First-principles data

r2SCAN ΔSCF on r2SCAN+rVV10 geometries run on gaseous acetic acid (AcOH), C atom (bonded to 3 H and C), isolated molecule finished: C 1s ionization potential (IP, relative to vacuum, aligned to one experimental line) = 291.58 eV, ΔBE(C 1s) vs. gas-phase CH4 (reference C bonded to 4 H) = 0.74 eV, initial-state contribution to the C 1s core-level shift relative to C bonded to 4 H in gas-phase CH4 = 1.05 eV, electronic relaxation part of the carbon 1s XPS shift, referenced to C attached to 4 H in CH4 vapour = -0.31 eV
PBE0-D3(BJ) run on gas-phase reaction MgCp2(PMe3) → MgCp2 + PMe3 (remark: not checked against measurements) finished: ΔH_diss(298 K) of the bond = 35.9 kJ/mol, ΔS of reaction at T = 298 K and p = 1 bar = 145 J/(mol K)
ωB97M-V//r2SCAN+rVV10 run on AlMe3 adsorbed on InP(100)-(2×2), ending in P dimers with one H each, 0.72 intact molecules per nm² (remark: not checked against measurements; at best metastable, as a reacted form is lower in r2SCAN+rVV10) finished: E_ads (vs. ½ Al2Me6) = -0.65 eV
PBEsol ΔSCF on r2SCAN+rVV10 geometries run on 0.25 ML O(hcp)/Ru(0001)-(2×2), surface O atom (bonded to 3 Ru, and to Ru of the adsorbate; 0.1 Å above the adsorbate-free surface's top heavy atom) beside the adsorbed product of the step Ru(EtCp)2 → Ru(EtCp)* + EtCp*, adsorbed at a surface density of 0.99 × 10¹⁴ per cm² (remark: its lab check passed, but had no case like this; the product may have lower forms) finished: EB(O 1s) (EF = 0, calibrated to one experimental line) = 530.82 eV
r2SCAN+rVV10 run on pristine Mo(110), reaction [C5H13O2Si]* + Mo(NtBu)2(NMe2)2 → NMe2* + [C5H13O2Si]Mo(NtBu)2(NMe2)* (Mo(NtBu)2(NMe2)2 = bis(tert-butylimido)bis(dimethylamido)molybdenum) at a full inhibitor layer of trimethoxy(propyl)silane (bound by Si(nPr)(OMe)3 → SiC5H13O2* + CH2O* + ½ H2; 2.0 per nm²), in-plane cell area 1.54 nm² (remark: not checked against measurements; from a constrained structure, not a true saddle) finished: ΔE‡ relative to the separated reactants = 2.20 eV, activation energy Ea referenced to the adsorbed state = 3.10 eV
transition-state theory on rev-vdW-DF2//r2SCAN+rVV10 run on amorphous MoO3 with 4.1 OH per nm² (a model of molybdenum's native oxide), reaction O-H* + Hf(NMe2)4 → O-Hf(NMe2)3* + HNMe2 (Hf(NMe2)4 = tetrakis(dimethylamido)hafnium) at a full inhibitor layer of butanethiol (bound by BuSH + OH* → C4H9S* + H2O; 4.1 per nm²), less one molecule per cell,, 1.46 nm² cell, gas at 10 Pa (remark: not checked against measurements; an upper limit; one patch of a glass that a learned potential made; with estimated vibrations) finished: log10(r_net / s⁻¹) per site at 150 °C, competing reactions neglected = 4.1, log10(r_net / s⁻¹) per site at 250 °C, competing reactions neglected = 4.1, log10(r_net / s⁻¹) per site at 350 °C, competing reactions neglected = 4.0
HSE06 ΔSCF on r2SCAN geometries run on amorphous Ga-Zn oxide (Ga:Zn = 1:1), O atom (of a hydroxyl; neighbours Ga at 1.86 Å (which has 4 O), Zn at 2.14 Å (5 O); H at 0.979 Å; 0.98 Å from the defect) at interstitial H (charge -1; as a hydroxyl; nearest metals Ga at 2.3 Å, Zn at 2.5 Å, Zn at 2.8 Å, Zn at 2.9 Å and Zn at 3.0 Å) (remark: a learned potential made the glass; metals trap two of the electrons, and in HSE06 such forms are almost never as stable as charge +1; includes a lasting rearrangement of the glass; without the cell's charged background, about 0.2 eV higher per unit of positive charge) finished: O 1s core-level shift (CLS) from the mean O binding energy in the pristine film = 1.03 eV
r2SCAN meta-GGA run on cubic GaP (F-43m), intrinsic stacking fault (ISF) on (111), ε∥ = +2% (biaxial, in-plane, tension positive) finished: expansion normal to the fault plane = 0.044 Å, potential energy offset for electrons across the fault, cation-face side minus anion-face side = 0.002 eV
r2SCAN on HSE06 geometries run on Si2N2O (Cmc21), vacancy of O next to interstitial H, charge -2, spin 1/2, about C1 symmetry, nucleus: Si with 3 N at 1.79 to 1.83 Å and 1 Si at 2.29 Å, 2.29 Å from the atom with the most spin finished: spin density integrated over the atom's Voronoi cell = 0.221 electrons
GGA-PBEsol run on w-ZnO:Mg with Mg at 66.7% of cation sites, biaxially strained (-2%) (0001) film, single Mg32Zn16O48 SQS, coherent polarization reversal through the layered hexagonal phase finished: spontaneous polarisation along c, taken as half the switched charge = 87.4 μC cm⁻²
r2SCAN meta-GGA run on Si, complex of a substitutional S impurity and a F interstitial (S_Si–F_i), lowest-energy configuration for each charge state finished: algebraically smallest eigenvalue of Pij, the elastic dipole tensor, in the +1 charge state with EF at the valence-band edge (positive if the crystal expands) = 0.2 eV, median eigenvalue of Pij for q = +1 and EF = Ev (positive = lattice expansion) = 0.2 eV, most positive principal value of the elastic dipole tensor for charge state +1, Fermi level pinned at the VBM (positive for an expansive defect) = 20.6 eV
optB88-vdW//rev-vdW-DF2 run on the reaction SiOCH3* → CH3O* + Si* on Si-terminated NbSi2(10-12) (remark: not checked against measurements) finished: energy of reaction with all species adsorbed separately = -0.20 eV
r2SCAN+rVV10 run on α-cristobalite SiO2(101) at a single-silanol coverage of 4.9 groups/nm², etch step (*O)3Si(OH) + H2O(g) + NH3(g) → (*O)2Si(OH)2 + *OH + NH3(g) (H2O breaking the Si-O back bond, with NH3 as the proton's relay), A_cell = 1.63 nm² finished: E_HOMO − E_vac of the slab before reaction = -8.31 eV, E_LUMO − E_vac of the slab before reaction = -1.59 eV, vacuum-aligned highest occupied level of the product slab, free of gaseous products = -8.13 eV, lowest unoccupied energy level of the slab relative to vacuum after the reaction step and removal of any gaseous product = -1.65 eV
r2SCAN on HSE06 geometries run on wurtzite AlN (P63mc), vacancy of Al, charge -1, spin 1, about Cs symmetry, nucleus: N with 4 Al at 1.89 to 1.93 Å, 2.88 Å from the atom with the most spin, mean of 3 alike (remark: in a test radical the isotropic part was over 25% off the all-electron value) finished: ¹⁴N Fermi contact hyperfine constant = 2.28 MHz, ¹⁴N dipolar HFCC A_dip (A∥ = A_iso + 2A_dip) = 1.08 MHz
r2SCAN meta-GGA run on In-Ga-O in the amorphous phase (In:Ga at. ratio 3:1), O atom (bonded to 2 In and 1 Ga; 3.94 Å from the defect) at an O vacancy (charge 0; the missing O was bonded to 3 In; nearest metals In at 1.8 Å, In at 2.2 Å, In at 2.3 Å, In at 2.8 Å and Ga at 3.8 Å) (remark: such values missed their lab check; a learned potential made the glass) finished: ¹⁷O quadrupolar coupling constant C_Q = 4.85 MHz, η (EFG) = 0.25
PBEsol + Boltzmann transport with a constant relaxation time run on hexagonal LuPtSn (P-62m), DFT-r2SCAN optimised crystal structure (remark: the same calculation in r2SCAN missed its lab check on Hall coefficients for a constant mean free path; so anisotropic that a polycrystal's value can lie far from the mean) finished: ordinary RH (B ∥ a, B → 0, 295 K) = 3.94 ×10⁻¹⁰ m³/C, ordinary Hall coefficient R0 in the low-field limit (T = 295 K, H ∥ c, negative for electrons) = 33.0 ×10⁻¹⁰ m³/C, directionally averaged low-field Hall coefficient R0 at T = 295 K = 13.6 ×10⁻¹⁰ m³/C
r2SCAN+rVV10//rev-vdW-DF2 run on PF3* → PF2* + F* on the Si-terminated NiSi2(111) surface (remark: the same calculation in rev-vdW-DF2 missed its lab check) finished: activation energy (Ea) relative to the adsorbed reactant state = 0.81 eV, apparent activation barrier, referenced to the gas-phase reactant = 0.47 eV
HISS + transition-state theory with r2SCAN prefactors run on interstitial molecular H2 in amorphous In-Ga-Zn-O with In:Ga:Zn of 2:1:2, mean of void-adjacent sites (remark: a learned potential made the glass; not checked against measurements) finished: common logarithm of the H2 jump rate over the lowest barrier, per second, 100 °C, charge state 0 = 2.1, common logarithm of the H2 jump rate over the lowest barrier, per second, 250 °C, charge state 0 = 5.1, common logarithm of the H2 jump rate over the lowest barrier, per second, 400 °C, charge state 0 = 6.8
HSE06 hybrid DFT run on beta-Si3N4, migration of the Cr interstitial, path: the lowest for long-range travel along one line, charge +1 (remark: not checked against measurements) finished: activation barrier for hopping = 0.11 eV, activation volume for migration (positive when the barrier increases with pressure) = 0.1 Å³
ωB97M-V//ωB97X-D3(BJ) run on gaseous Ta(SH)2, name: bis(sulfanyl)tantalum (remark: a ground state's spin is unsure) finished: energy of the optimised, rearranged cation relative to the vertically ionised molecule = -1.25 eV, energy of the relaxed anion relative to the anion at the neutral geometry = -0.14 eV
r2SCAN meta-GGA run on the Σ59 (553)[1-10] symmetric tilt grain boundary in CsCl-type RhAl finished: largest interstitial site radius, taken to the nearest atomic centre rather than the atom's surface = 2.11 Å
ωB97M-V//ωB97X-D3(BJ) run on an intermediate of the gas-phase ligand exchange AlF3 + AlH(CH3)2 → AlHF2 + Al(CH3)2F, singlet, with both the old and the new bonds (remark: not checked against measurements) finished: ΔH(298 K) relative to separated reactants = -173.1 kJ/mol
r2SCAN meta-GGA run on GaAs, complex of an As antisite on the Ga site and a C dopant on an As site (As_Ga–C_As), charge -1, C3v symmetry, atom: the defect's C, with 3 Ga and 1 As as neighbours (remark: the cell may be too small) finished: on-site IFC along the stiffest principal axis (rest of the lattice fixed) = 12.1 eV/Å², second-largest eigenvalue of the single-atom Hessian (all other atoms frozen) = 12.1 eV/Å², minimum principal value of the onsite force-constant tensor Φii (all other atoms clamped) = 8.39 eV/Å²
r2SCAN + Landauer transport run on F at the Σ5 (310)[001] symmetric tilt grain boundary in fcc Cu, dopant on Cu site, 2.47 dopant atoms/nm² (remark: this method missed its lab check on pure metals' clean boundaries) finished: change in specific resistance relative to the clean grain boundary = 0.235 fΩ m², specific resistance = 0.388 fΩ m², R̄ = 30.8 %, Landauer conductance per unit cross-sectional area = 0.7921 ×10¹⁵ S/m²
rev-vdW-DF2 run on bare W(110), ordered monolayer of the phosphonic acid C6H7O3P (R-PO(OH)2 → RPO3* + H2, R = phenyl), 4.04 molecules per nm², 2 per cell (remark: this kind of calculation missed its lab check; such changes were mostly too negative) finished: overlayer-induced change in work function ΔW = -1.82 eV
r2SCAN+rVV10 run on one Xe atom on free-standing monolayer h-BN with a ten-atom hole (two fused rings) whose 8 rim atoms each carry one H, the relaxed defect's two sides differ, and one is called the upper (remark: r2SCAN+rVV10 missed its lab check on the few such cases measured) finished: relative energy of the membrane-crossing TS (free gas + sheet = 0) = 0.60 eV, adsorption energy (in its physisorption well on the upper side, negative if bound) = -0.159 eV, adsorption energy (in its physisorption well on the way out below, negative if bound) = -0.158 eV, barrier to pass through the sheet from its physisorption well on the upper side = 0.76 eV
ωB97M-V/C-PCM//B3LYP-D4 run on oxidative attack of HO2⁻ on the Si–Si bond of the SiH2(OH)–SiH2OH cluster model of Si in water, with 3 extra water molecules treated explicitly, 1 mol L⁻¹ etchant, oxidation via a multistep mechanism (remark: this method missed its lab check) finished: ΔG‡ at 25 °C (maximum rise in G from the reactants or any prior minimum) = 32.3 kJ/mol, log₁₀(k_TST/s⁻¹) per bond (25 °C, [etchant] = 1 M) = 7.1
r2SCAN+rVV10 run on oxygen-deficient, yttrium-doped ZrO2 in the polar Pca21 structure (compensating vacancies on 1.56% of O sites, dopants on 6.25% of cation sites and filling adjacent cation layers one by one along the c axis), σ = 0, Zr30Y2O63 cell, uniform +P → tetragonal → −P switching finished: VTS per cation = 34.23 Å³, calculated bandgap (at the transition state) = 4.3 eV
GGA-PBEsol run on Mg-Ti co-doped wurtzite GaN with 8.33% Mg and 8.33% Ti on the cation sites, unstressed, disorder represented by a single Ga40Mg4Ti4N48 quasirandom cell (remark: not checked against measurements) finished: static relative permittivity εr normal to c at constant strain = 10.86, static dielectric constant parallel to c at constant strain, ε∥^S = 12.70
PBE0-D3(BJ)/SMD//B3LYP-D4 run on Si-O bond-breaking step in the wet etch of Si(OSiH3)2(CH3)-OSiH3 (low-k organosilicate glass cluster model) by aqueous HF with HCl, reactants plus 3 explicit H2O, preformed etchant complex conc. 1 M, associative mechanism, alt. to lowest path found (remark: this method missed its lab check) finished: ΔG‡ at 25 °C (maximum rise in G from the reactants or any prior minimum) = 89.4 kJ/mol
HSE06 on r2SCAN+rVV10 geometries run on Pca2₁ HfO2 with 3.12% Mg on cation sites, compensated by vacancies on 1.56% of O sites, ε = -3% (biaxial), (001) film, Hf31MgO63 SQS supercell, uniform P reversal, spacer and polar layers trading places (remark: not checked against measurements) finished: energy barrier to polarisation reversal, ΔEb = 80.3 meV per formula unit
RPBE on rescaled r2SCAN geometries run on cubic RhSi (P213), unsupported (111) film with a thickness of 1.08 nm, made, thickness: 16 atomic layers, surfaces: nonequivalent, top termination: Rh, cut 0.81 Å above the next Si layer, temperature: 300 K, current direction: [10-1] (remark: not checked against measurements) finished: ballistic conductance per unit width at E − EF = -0.2 eV = 2.85 G₀/nm, ballistic conductance per unit width at E − EF = -0.1 eV = 3.14 G₀/nm, ballistic conductance per unit width at E − EF = +0.1 eV = 1.74 G₀/nm, ballistic conductance per unit width at E − EF = +0.2 eV = 1.15 G₀/nm